Formula, Symmetry, System, Functional, Remark, Formation enthalpy [eV]
Li2ZnOSe, No. 123, "point defect Zn_Li^{×}, 40-atom cell, chemical potentials of the pure elements", SevenNet-0 (machine-learned potential), -, 1.76
MoN (molybdenum nitride), No. 156, "point defect N_i^{×}, 36-site supercell, μ_Mo at the Mo-rich limit", r²SCAN, doubtful: it includes the strain energy of another functional's geometry, 4.35
Mg-Ag compound MgAg3, No. 139, "point defect Mg_Ag^{×} (site 1 of 2), 32-site supercell, μ_Ag at the Ag-rich limit", LAK, doubtful: it includes the strain energy of another functional's geometry, -0.21
Sn3STe2, No. 164, "point defect Te_S^{×}, 24-atom cell, chemical potentials of the pure elements", PET-OMat-S (machine-learned potential), -, 0.38
Y3C2I, No. 164, "point defect V_I^{×}, 24-atom cell, chemical potentials of the pure elements", r²SCAN, -, 3.24
Mo2S2SeTe, P3m1, "neutral Se-on-Te antisite, 24-atom cell, from the pure elements", LDA, doubtful: it includes the strain energy of another functional's geometry, -1.03
ordered Hg0.2Zn0.8S0.6Se0.4, No. 8, "point defect Se_S^{×} (site 3 of 3), 30-atom cell, chemical potentials of the pure elements", r²SCAN, doubtful: it includes the strain energy of another functional's geometry, 0.28
Pb3ZrTi2O9 (lead zirconium titanium oxide), No. 6, "point defect V_Pb^{×} (8-fold site), 30-atom cell, chemical potentials of the pure elements", PET-OMAD-S+D3(BJ) (machine-learned potential), -, 4.24
cubic SrTiO3, Pm-3m, "neutral O interstitial, 40-atom cell, from the pure elements", SevenNet-l3i5 (machine-learned potential), -, 3.91
Ge3Si7, R3m, "neutral Ge vacancy (site 3 of 3), 30-atom cell, Si-rich", SevenNet-0 (machine-learned potential), -, 2.35
ordered Cd0.5Zn0.5S0.125Te0.875, No. 1, "point defect V_Cd^{×} (site 3 of 4), 32-atom cell, chemical potentials of the pure elements", PET-OMAD-S (machine-learned potential), -, 2.00
MgGeO3, No. 12, "point defect Ge_Mg^{×}, 30-atom cell, chemical potentials of the pure elements", PBE+D3(BJ), doubtful: it includes the strain energy of another functional's geometry, 4.68